compound & space group & case & functional & remark & result \\
\hline
amorphous SiO$_{2}$ surface with 1.4 free OH/nm² & - & etch step (*O)Si(OH)3 + H2O(g) → *OH + Si(OH)4(g) (H2O breaking the last Si-O back bond; once the site has reacted with 2 H2O), reaction site: Si, initial bonds to O: 1.62, 1.63, 1.63 and 1.64 Å, bond broken: 1.64 Å, cell area: 1.45 nm² & RPBE//r2SCAN+rVV10 & r2SCAN+rVV10 missed its lab check on barriers; a higher saddle may lie on the way; one patch of a glass that a learned potential made; one site of one small amorphous model; the barrier may be largely the molecule's release from another site; the surface is metastable, as it has a lower form & reaction barrier measured from the adsorbed initial state 1.99 eV; energy of the transition state with respect to the infinitely separated reactants 1.34 eV; reverse barrier from the adsorbed products 1.22 eV; overall activation energy (maximum energy rise from any state to any later state, desorption included) 1.99 eV \\
rutile GeO2 & P42/mnm & N on O's site, net spin 0 μB at charge +5 and 1 μB at charge +4, in a metastable form at charge +4 & DFT-HSE06 & it has rearranged away from the named sites; the same atoms are lower as another defect; an unsure charge correction; such values missed their lab check & structural relaxation energy of the q = +5 state from the atomic positions of the q = +4 state 1.41 eV; S (q = +5, from the q = +4 geometry) 32; effective mode energy in charge state +5, one-dimensional +5/+4 configuration coordinate 39 meV; effective mode energy in charge state +4, one-dimensional +5/+4 configuration coordinate 39 meV; free-to-bound emission linewidth at 0 K (hole capture in charge state +4) 0.64 eV \\
amorphous oxide with a metal composition of In:Ga:Zn = 1:1:2 & - & In atom (neighbours O at 2.05, 2.09, 2.13, 2.16 and 2.18 Å; nearest metal Zn at 2.94 Å; 4.96 Å from the defect) at an O vacancy with one H 3.4 Å away (charge 0; as H on metal; the missing O was bonded to 2 Ga and 1 Zn; the metals nearest to the vacant site are Ga at 1.3 Å, Ga at 2.0 Å, Zn at 2.6 Å, Zn at 3.1 Å and Zn at 3.4 Å) & DFT-r2SCAN & a learned potential made the glass; this form is never the stable one in HSE06 & l = 0 component of the spin population in the atom's PAW augmentation sphere 0.003 electrons; p-orbital spin population in the atom's PAW sphere 0.002 electrons; d-projected spin population within the atomic PAW sphere 0.001 electrons \\
Nb$_{3}$B$_{4}$ & Immm, No. 71 & orientation-averaged, single crystal, diffuse surface scattering (p = 0) & r2SCAN + a Boltzmann size-effect model & not checked against measurements; its bulk resistivity comes from a calculation that missed its lab check & 295 K resistivity of a square nanowire, 5 nm × 5 nm cross-section 30.6 μΩ·cm; 295 K resistivity of a square nanowire, 10 nm × 10 nm cross-section 20.1 μΩ·cm; 295 K resistivity of a square nanowire, 20 nm × 20 nm cross-section 14.8 μΩ·cm; 295 K resistivity of a square nanowire, 50 nm × 50 nm cross-section 11.6 μΩ·cm \\
SiO$_{2}$/4H-SiC stack with (0001) and (000-1) interfaces (model 4) & - & added N atom (bonded to 2 H at 1.01 Å and 1 C at 1.30 Å; 0.5 Å into the amorphous SiO2 from the interface at the Si face (0001) of 4H-SiC) at a regular C-C bond with added NH (charge +1; spin moment 1 μB; 0.1 Å into the 4H-SiC from the interface at the Si face (0001) of 4H-SiC) in a stack & HSE06 ΔSCF & atoms' shifts narrowly missed their lab check; one small model of the interface; the mean of any spin-split line; a bond of the stack has broken; the named bond stays whole, and another breaks & N 1s core-electron binding energy (CEBE) from the 4H-SiC VBM, with one-line calibration to experiment 398.90 eV \\
HZO (HfZrO$_{4}$) & Pc, No. 7 & substitutional Si impurity at the Hf site next to a substitutional Si impurity at the Hf site, polar orthorhombic phase, Hf and Zr in alternate (001) planes, charge -1, spin 1/2, about C1 symmetry, nucleus: Zr with 8 O at 2.15 to 2.62 Å, with the most spin & DD-PBE0 on HSE06 geometries & not checked against measurements; this charge is never the stable one & quadrupole interaction constant eQV_zz/h for zirconium-91 50.0 MHz \\
B on Si's site near the interface of SiO2 on Si(001) (model 2) & - & 0.6 Å into the amorphous SiO2 from interface 1 & HISS & one site in one model; the same calculation in HSE06 missed its lab check & ε(+1/0) − E$_{VBM}$, Si 0.37 eV; ε(0/-1) − E$_{VBM}$, Si 1.25 eV \\
gas-phase dissociation Co(CO)2(NO)(py)⁺ → Co(CO)(NO)(py) + CO⁺ & - & py: pyridine & ωB97M-V//ωB97X-D3(BJ) & not checked against measurements; spin-contaminated & reaction energy for dissociation at 0 K 8.85 eV \\